Computed values

At the r²SCAN level, SnAu2Y5 in #140 shows a per-atom electron population of the occupied Y(4d) states of 2.1, a centroid of the occupied Y 4d PDOS (EF = 0) of -1.70 eV, a per-atom electron population of the occupied Au(5d) states of 9.5, a centroid of the occupied Au 5d PDOS (EF = 0) of -5.16 eV, a per-atom electron population of the occupied Sn(5s) states of 1.4 and a centroid of the occupied Sn 5s PDOS (EF = 0) of -7.45 eV. According to r²SCAN+rVV10, Bi6Au2PdNi in #14 has a per-atom electron population of the occupied Bi(6s) states of 1.9, a centroid of the occupied Bi 6s PDOS (EF = 0) of -11.00 eV, a per-atom electron population of the occupied Bi(6p) states of 3.2 and a centroid of the occupied Bi 6p PDOS (EF = 0) of -3.16 eV.